TiCs2BrI2Cl3 in Cm, No. 8 / PBE (remark: doubtful: it includes the strain energy of another functional's geometry) / enthalpy of formation: -1.59 eV atom⁻¹
GaInSTe in Pmn2_1, No. 31 / LDA (remark: doubtful: it includes the strain energy of another functional's geometry) / enthalpy of formation: -0.42 eV atom⁻¹
BiSbSTe2 in Cm / LAK (remark: doubtful: it includes the strain energy of another functional's geometry) / enthalpy of formation: -0.16 eV atom⁻¹
Mn2SiGe in P2_1, No. 4 / PET-OMat-S (machine-learned potential) / enthalpy of formation: -0.28 eV atom⁻¹
Si2GeC in Cm / r2SCAN (remark: doubtful: it includes the strain energy of another functional's geometry) / enthalpy of formation: 0.30 eV atom⁻¹
Cd3CaGe in P4/nmm, No. 129 / PBE (remark: doubtful: it includes the strain energy of another functional's geometry) / enthalpy of formation: -0.16 eV atom⁻¹
LiO4I in I4_1/a, No. 88 / PBEsol+D3 (remark: doubtful: it relaxed to a cell whose proportions differ from the given one's by over 8%) / enthalpy of formation: -0.58 eV atom⁻¹
CSi5 in C2/m, No. 12 / MACE-MPA-0 (machine-learned potential) / enthalpy of formation: 0.22 eV atom⁻¹